Calculated properties

Task: estimate the TASK on r²SCAN+rVV10 geometries result for 2H-MoSe$_2$:P (P63/mmc, [P] = 5.0×10²⁰ cm⁻³, 1.56% of Se sites) (ordered uncharged dopants in a bulk layered crystal, r2SCAN+rVV10-optimized lattice of the undoped material, spin-orbit effects ignored) (remark: not checked against measurements).
Answer: hole Fermi energy E$_v$ − E$_F$ of the undoped host at equal hole density in the rigid-band approximation 0.254 eV and DOS(E$_F$) of the pristine host under equivalent rigid-band hole doping 3.1e+21 per eV per cm³

Task: estimate the HSE06 on r²SCAN geometries result for an O atom (bonded to 2 In and 1 Ga at 1.84 to 2.18 Å) in amorphous In-Ga-Zn oxide (In:Ga:Zn = 3:1:2) (defect-free, quenched sample 2) (remark: such values missed their lab check; a learned potential made the glass).
Answer: nuclear quadrupole coupling constant C_Q of ¹⁷O 4.71 MHz

Task: estimate the scalar-relativistic ωB97M-V result for an isolated neutral Cu–Hf atom pair (lowest state found, E(AB) − E(A) − E(B)) (remark: not checked against measurements).
Answer: interaction energy at a separation of 0.8 Å 403.8 eV and interaction energy at a separation of 0.9 Å 235.9 eV

Q: What does PBEsol give for the band of the Si-O stretch of O bonded to two Si (mixed with the O-Si stretch of SiH3 bonded to O; one mode per cell) at the reacting site after the step O-H* + SiH3(NiPr2) → O-SiH3* + HNiPr2 on α-cristobalite SiO2(101) with 4.9 single silanols per nm² (1.6 nm² cell) (remark: not checked against measurements; the product may have lower forms; rough, from few k-points)?
A: The IR band intensity per simulation cell (sum over both field directions parallel to the surface) is 99 km/mol.

Task: estimate the optB88-vdW//rev-vdW-DF2 result for atomic Br adsorbed on Si-terminated hexagonal MoSi2(10-11) (remark: the same calculation in rev-vdW-DF2 missed its lab check on binding energies; the surface itself rearranges).
Answer: adsorption free energy in the harmonic approximation at 200 °C and 10 Pa -2.10 eV, adsorption free energy in the harmonic approximation at 300 °C and 10 Pa -1.89 eV and adsorption free energy in the harmonic approximation at 400 °C and 10 Pa -1.69 eV

Q: What does transition-state theory on ωB97M-V//r²SCAN+rVV10 give for the reaction SiH4(g) → SiH3* + H* (dissociative adsorption) at two neighbouring atoms of a step's edge (bare Si and bare Si) on otherwise hydrogen-terminated 4H-SiC(000$\bar{1}$) surface with steps one bilayer high (lateral cell area of 2.62 nm²) (remark: r2SCAN+rVV10 missed its lab check on barriers; a barrierless path may exist; a spin crossing wasn't calculated; a structure isn't fully relaxed; its electronic state is in doubt)?
A: The lg(r/s⁻¹) per free surface site, gas → TS, 1 Torr, 1100 °C is 3.8, the lg(r/s⁻¹) per free surface site, gas → TS, 1 Torr, 1350 °C is 3.8 and the lg(r/s⁻¹) per free surface site, gas → TS, 1 Torr, 1600 °C is 3.9.

Q: What does r²SCAN+rVV10 give for Ag5/Cu(100) (most favorable lying-down configuration)?
A: The min. d(Ag–Ag), intracluster is 2.72 Å, the min. distance to a surface copper atom is 2.54 Å, the cluster net charge from Bader analysis is -0.31 e, the Hirshfeld net spin population N↑ − N↓ of the cluster is 0.0 μ_B and the adhesion energy of the cluster to the support, without cluster relaxation energy (positive = attractive) is 9.19 eV.

Q: What does r²SCAN-D4//PBE0-D3(BJ) give for the gas-phase reaction TeMe(SiMe3) → TeMe + SiMe3 (remark: spin-orbit coupling is treated only roughly)?
A: The bond strength as the dissociation enthalpy at T = 298 K is 260.2 kJ/mol.